First-principles data

Task: estimate the DFT (r2SCAN) result for a film with its surfaces parallel to the (110) planes of Er1 Pd2 Sn1 (approx. thickness 9 Å, Li instead of the outermost Er).
Answer: vacuum work function 3.9 eV

Task: estimate the HSE06+D3(BJ) result for an ultrathin sheet of Hf3 Se6 Te2 V1 (Pm, monoclinic) (1 ML).
Answer: vacuum work function 6.0 eV

Task: estimate the HSE12 result for a (110)-oriented Co5 Fe1 surface (P4/mmm, tetragonal) (10.4 Å thick film) (remark: doubtful: the run may have ended in a false, metastable or unconverged electronic or spin state).
Answer: vacuum work function 3.8 eV

Task: estimate the vdW-DF2 result for a (11$\bar{2}$0)-oriented Al1 Cu1 Pt1 surface (P$\bar{3}$m1, trigonal) (4.2 Å thick film).
Answer: vacuum work function 4.9 eV

Task: estimate the DFT (r2SCAN) result for a (100)-oriented Ca1 Ir1 Mg2 surface (Cmcm, orthorhombic) (10.6 Å thick film).
Answer: vacuum work function 3.4 eV

Q: What does AM05 give for a (100)-oriented Nb1 Sb1 Si1 surface (P4/nmm, tetragonal) (3.6 Å thick film)?
A: The vacuum work function is 4.2 eV.

Task: estimate the DFT (PBEsol) result for a (11$\bar{2}$0)-oriented B2 In1 Nb4 P1 surface (P$\bar{6}$m2, hexagonal) (8.2 Å thick film).
Answer: vacuum work function 3.9 eV

Q: What does HISS give for a (110)-oriented Ag2 Al1 La8 surface (C2/m, monoclinic) (9.8 Å thick film)?
A: The vacuum work function is 2.7 eV.

Q: What does DFT-LDA give for a (100)-oriented Au3 Pd4 Ta2 surface (C2/m, monoclinic) (8.4 Å thick film)?
A: The vacuum work function is 4.5 eV.

Q: What does hybrid DFT (HSE06) give for the (10-10) surface of CaScSe2 (R-3m) (4.5 Å film)?
A: The vacuum work function is 2.9 eV.

Q: What does DFT (r2SCAN) give for a (110)-oriented Cr1 Mn3 V4 surface (P4/mmm, tetragonal) (8.0 Å thick film)?
A: The vacuum work function is 4.8 eV.

Task: estimate the hybrid DFT (HSE06) result for a (100)-oriented Al6 Ti1 surface (C2/m, monoclinic) (14.2 Å thick film).
Answer: vacuum work function 3.9 eV